First-principles data

We ran DFT (PBEsol) on TaTlSe3(0 1 0) [Pnma, no. 62] (film 3.6 angstroms in thickness) and found that its electron affinity χ is 5.2 eV.

When ordered Ga0.5Al1.5NP(11-20) [P3m1, no. 156] (film 3.5 angstroms in thickness) is calculated with r2SCAN meta-GGA, the electron affinity χ is 3.0 eV.